Calculated properties

1. GaZnAsS(11-20) surface in R3m, GaZnAsS termination above GaZnAsS: r2SCAN surface energy 0.6 J/m2
2. CuMg2V2O8 in P21/c, (101) surface, ending in O (out of CuO2) over MgO, half a plane of O, V, O, CuO (out of CuO2), O, V, MgO and 2 O: r2SCAN surface energy 0.8 J/m2
3. PrKF4(001) surface in Pnma, K termination above F: r2SCAN surface energy 0.4 J/m2
4. barytocalcite BaCaC2O6(100) surface, 3 O termination above Ca: r2SCAN surface energy 0.5 J/m2